DFT results

compound; space group; theory; remark; result
Cs8Sm8Ge7SiSe32; P1; HSEsol; 4f levels left out; calculated energy gap including spin-orbit interaction 2.47 eV
NbTa2Se2S4; Cm; r2SCAN; -; net magnetization 0.00 Bohr magnetons per atom